Calculated properties

Calculations on the reaction Ti(N(CH3)2)3Cp(g) + 4 AlH3(N(CH3)3)(g) → Al3Ti(s) + AlCp(g) + 4 N(CH3)3(g) + 3 HN(CH3)2(g) + 9/2 H2(g) with optB88-vdW//rev-vdW-DF2 (remark: this method missed its lab check, putting depositions too far uphill) yield a ZPE-uncorrected reaction energy (electronic energies only) of 2.47 eV, a Gibbs free energy of reaction at 200 °C and 1 bar partial pressure of each gas of -2.20 eV, a Gibbs free energy of reaction at 300 °C and 1 bar partial pressure of each gas of -3.16 eV and a Gibbs free energy of reaction at 400 °C and 1 bar partial pressure of each gas of -4.12 eV.
With optB88-vdW//rev-vdW-DF2, we obtain for the reaction Co(tmeda)Cl2(g) + 3 SiH3CH3(g) → CoSi2(s) + tmeda(g) + SiCl2(g) + 3/2 C2H4(g) + 6 H2(g) (tmeda: tetramethylethylenediamine) (remark: this method missed its lab check, putting depositions too far uphill) a ZPE-uncorrected reaction energy (electronic energies only) of 1.91 eV, a Gibbs free energy of reaction at 200 °C and 1 bar partial pressure of each gas of -1.68 eV, a Gibbs free energy of reaction at 300 °C and 1 bar partial pressure of each gas of -2.31 eV and a Gibbs free energy of reaction at 400 °C and 1 bar partial pressure of each gas of -2.94 eV.
With RPBE//rev-vdW-DF2, we obtain for the reaction 2 MoOF4(g) + 3 H2(g) → Mo(s) + MoO2F2(g) + 6 HF(g) (remark: this method missed its lab check, putting depositions too far uphill) a ZPE-uncorrected reaction energy (electronic energies only) of 1.81 eV, a Gibbs free energy of reaction at 200 °C and 1 bar partial pressure of each gas of 0.64 eV, a Gibbs free energy of reaction at 300 °C and 1 bar partial pressure of each gas of 0.32 eV and a Gibbs free energy of reaction at 400 °C and 1 bar partial pressure of each gas of 0.01 eV.
Calculations on the reaction NiCp(NO)(g) + 2 SiH3CH3(g) → NiSi2(s) + CpH(g) + 3/2 H2(g) + NO(g) + 2 CH4(g) with r²SCAN+rVV10//rev-vdW-DF2 (remark: this method missed its lab check, putting depositions too far uphill) yield a ZPE-uncorrected reaction energy (electronic energies only) of -1.12 eV, a Gibbs free energy of reaction at 200 °C and 1 bar partial pressure of each gas of -2.41 eV, a Gibbs free energy of reaction at 300 °C and 1 bar partial pressure of each gas of -2.69 eV and a Gibbs free energy of reaction at 400 °C and 1 bar partial pressure of each gas of -2.96 eV.